Calculated properties

Q: What does DFT-PBEsol give for Ga1 Ge1 Mo6 [#200]?
A: The bulk modulus B$_0$ is 254 GPa.

Task: estimate the DFT-r2SCAN result for BeCN2 [I-4m2] (+2% uniaxial strain along [001]) (remark: doubtful).
Answer: orientation-averaged phonon thermal conductivity at 300 K 67.13 W/m·K, lattice contribution to the c-axis thermal conductivity at 300 K 62.72 W/m·K and directionally averaged lattice thermal conductivity at 300 K without isotope scattering 67.30 W/m·K

Task: estimate the PET-MAD-S 1.6 (machine-learned potential) result for MgHg2Zn2S5 [R3m].
Answer: modulus of rigidity (Hill average) 19.39 GPa, Hill-averaged Young's modulus 52.68 GPa, second-order elastic constant C$_{11}$ 85.51 GPa, second-order elastic constant C$_{12}$ 49.28 GPa, second-order elastic constant C$_{13}$ 45.52 GPa and second-order elastic constant C$_{33}$ 108.9 GPa

Task: estimate the DFT-r2SCAN result for Al1 Pd2 Ta1 [#123].
Answer: V/N 15.1 Å³ per atom

Task: estimate the HSEsol result for C2 Ta2 Ti1 [#71] (using the HfTa$_2$C$_2$ cell parameters).
Answer: calculated energy band gap 0.00 eV

Task: estimate the TM result for Cl5 Cu1 F1 Li1 Sr1 [#1].
Answer: magnetic moment 0.22 μB/atom

Q: What does DFT-HSE06 give for Mg1 Sr1 Zn1 [#129]?
A: The bulk modulus B$_0$ is 28 GPa.

Task: estimate the DFT-HSE06 result for Co1 Cu2 Pt1 [#12].
Answer: density of states within about 0.4 eV of the Fermi energy 0.343 states/eV per atom, spin polarization near the Fermi level -28.04 % and largest single-site spin moment (m$_{max}$) 2.198 Bohr magnetons